crystal & system & method & distance from the Ni atom to its nearest neighbour, Te (charge +1) [Å] \\
\hline
zinc telluride (ZnTe) & Ni_{i} & r2SCAN+rVV10 & 2.54 \\